Calculated properties

| Crystal | Symmetry | System | experiment | Method | Remark | E_vac − EF [eV] |
|---|---|---|---|---|---|---|
| MoSi2-type Hf2Cu | I4/mmm | (100) surface, 7.8 Å film | - | PBE | - | 3.49 |
| WSeS | - | As(Se) in a sheet, 14.3% As | - | PBEsol | doubtful | 5.39 |
| intermetallic HfNb₂ (112̄0) | P3̄m1 | 4.7 Å film | - | PBEsol | - | 4.27 |
| Fe3CoPdNi | Amm2 | (010) surface, 7.3 Å film | - | rev-vdW-DF2 | - | 4.85 |
| niobium nitride (NbN) | I4₁md | (110)-oriented surface, 4.1 Å film | NbN (phase not stated): work function 3.92 eV | TPSS | - | 2.70 |
| strontium copper phosphide (Sr₂Cu₆P₅) | I4/mmm | (101)-oriented surface, 4.1 Å film | - | PBE | - | 3.58 |
| TaWO4 | Cmmm | (100) surface, 10.5 Å film | - | PBEsol | - | 4.30 |
| TaMo4 | I4/m | (110) surface, 9.9 Å film | - | rev-vdW-DF2 | - | 4.10 |
| GaIn₂NSb₂ (100) | I4̄m2 | 4.1 Å film | - | PBEsol | doubtful | 4.31 |
| Ti3Nb | I4/mmm | (100) surface, 3.9 Å film | - | PBEsol | - | 4.21 |
| intermetallic TaW₂ (101̄0) | P3̄m1 | 11.8 Å film | - | PBEsol | - | 4.26 |
| intermetallic ScNb (112̄0) | P6̄m2 | 6.1 Å film | - | PBE | - | 3.15 |
| titanium molybdenum silicide (TiMoSi₄) | F222 | (110)-oriented surface, 6.1 Å film | - | LDA | - | 4.52 |
| intermetallic AgCu₂Sn₂ (100) | C2/m | 3.9 Å film | - | PBEsol | - | 4.22 |
| yttrium chloride (YCl) | - | S(Cl) in a sheet, 25% S | - | rSCAN | doubtful | 3.90 |
| TaNiB2 | Pnma | (001) surface, 4.1 Å film | - | r²SCAN | - | 4.84 |
| ScInN2 | R-3m | (10-10) surface, 4.7 Å film | - | PBEsol | - | 3.65 |
| intermetallic CsRb (110) | Pm3̄m | 12.2 Å film | - | PBE | - | 2.15 |
| hafnium tungsten oxide (HfWO₄) | Cmmm | (010)-oriented surface, 6.9 Å film | - | PBEsol | - | 3.87 |
| intermetallic MnFe₂Co (112̄0) | P3m1 | 3.7 Å film | - | PBEsol | doubtful: the cells may differ in a second way, such as a distortion that only some of them made, so their differences needn't come from the stated change | 4.58 |
| niobium boride (NbB) | - | thin film exposing the (001) face, about 8 Å thick, with Ta for the outermost Nb | - | LDA | - | 3.72 |
| iridium aluminum silicide (Ir₂AlSi₂) | P3̄m1 | (101̄0)-oriented surface, 7.1 Å film | - | PBE | - | 4.89 |
| intermetallic FeCo₂Ni₂ (100) | C2/m | 14.2 Å film | - | PBE | - | 4.21 |
| L10 CoPt | P4/mmm | (110) surface, 9.5 Å film | - | r²SCAN | - | 5.02 |